First-principles data

1. TiW₂MoSi₈ (space group #65): DFT (r2SCAN) electron-phonon interaction constant lambda 0.208, mean free path of electrons at room temperature 12.29 nm
2. TiV2Au (space group F-43m), on the lattice of TiV2Ir: DFT (r2SCAN) electron-phonon interaction constant lambda 0.519, mean free path of electrons at room temperature 2.318 nm
3. alpha-Zr (space group P63/mmc), +1.5% shear strain between [11-20] and [0001]: DFT (r2SCAN) electron-phonon interaction constant lambda 0.544, mean free path of electrons at room temperature 3.817 nm; vs experiment: unstrained Zr (hcp, P63/mmc): electron–phonon coupling constant 0.41
4. LaAuAl (space group #44): DFT-PBEsol electron-phonon interaction constant lambda 0.390, mean free path of electrons at room temperature 4.833 nm
5. ZrNi₄Sn (space group #216): DFT-PBEsol electron-phonon interaction constant lambda 0.510, mean free path of electrons at room temperature 2.876 nm
6. Mg₂LiAg (space group #225): DFT-PBEsol electron-phonon interaction constant lambda 0.250, mean free path of electrons at room temperature 20.90 nm
7. Zr₂WGe₂Si₄ (space group #21), on the lattice of Ta2WGe2Si4: DFT (r2SCAN) electron-phonon interaction constant lambda 0.240, mean free path of electrons at room temperature 16.13 nm
8. HfZr₃C₄ (space group #65): DFT-PBEsol electron-phonon interaction constant lambda 0.175, mean free path of electrons at room temperature 21.63 nm
9. Zr6PdSb (space group Pm-3), on the lattice of Ti6PdSb: DFT-PBEsol electron-phonon interaction constant lambda 0.315, mean free path of electrons at room temperature 5.906 nm
10. NbRu₃RhAl₃ (space group #38): DFT (r2SCAN) electron-phonon interaction constant lambda 0.173, mean free path of electrons at room temperature 14.72 nm
11. ScWB₂ (space group #38): DFT (r2SCAN) electron-phonon interaction constant lambda 0.350, mean free path of electrons at room temperature 8.600 nm
12. delta-TiN, +2.4% shear strain between [001] and [110]: DFT-PBEsol electron-phonon interaction constant lambda 0.671, mean free path of electrons at room temperature 4.370 nm
13. Ni₅Al₃ (space group #65): DFT (r2SCAN) electron-phonon interaction constant lambda 0.141, mean free path of electrons at room temperature 14.40 nm
14. rock-salt ZrN (space group Fm-3m), +1.6% biaxial strain in the (110) plane: DFT (r2SCAN) electron-phonon interaction constant lambda 0.890, mean free path of electrons at room temperature 4.381 nm; vs experiment: unstrained ZrN (Fm-3m): electron–phonon coupling constant 0.67
15. YCoAl₂ (space group #63), on the lattice of YPdAl2: DFT (r2SCAN) electron-phonon interaction constant lambda 0.467, mean free path of electrons at room temperature 3.724 nm
16. Au₅Cu (space group #47): DFT (r2SCAN) electron-phonon interaction constant lambda 0.219, mean free path of electrons at room temperature 27.76 nm
17. HfPtNiCu (space group #47): DFT (r2SCAN) electron-phonon interaction constant lambda 0.400, mean free path of electrons at room temperature 4.688 nm
18. ZrVC (space group #12), on the lattice of ZrTiC: DFT (r2SCAN) electron-phonon interaction constant lambda 0.580, mean free path of electrons at room temperature 2.304 nm
19. WMoRu₄Rh₂ (space group #38), on the lattice of WMoRu4Ag2: DFT (r2SCAN) electron-phonon interaction constant lambda 0.460, mean free path of electrons at room temperature 6.479 nm
20. RhAl (space group #123): DFT-PBEsol electron-phonon interaction constant lambda 0.115, mean free path of electrons at room temperature 55.88 nm
21. W2Nb2CN3 (space group Amm2), on the lattice of Ta2Nb2CN3: DFT-PBEsol electron-phonon interaction constant lambda 0.279, mean free path of electrons at room temperature 10.90 nm
22. Ag3Al5 (space group Amm2): DFT-PBEsol electron-phonon interaction constant lambda 0.407, mean free path of electrons at room temperature 11.19 nm
23. TiAg2Al3 (space group Pm), on the lattice of TiCu2Al3: DFT-PBEsol electron-phonon interaction constant lambda 0.228, mean free path of electrons at room temperature 13.40 nm
24. AgSn2 (space group C2/m): DFT-PBEsol electron-phonon interaction constant lambda 0.861, mean free path of electrons at room temperature 5.923 nm